First-principles data

r2SCAN run on Mg2ZnO3 in P-6m2, +2% biaxial strain in the (0001) plane finished: volume = 11.4 Å³/atom
SCAN run on Ga4P2AsSb in P3m1, +2% uniaxial strain along [1-100], other dimensions held finished: computed band gap = 0.00 eV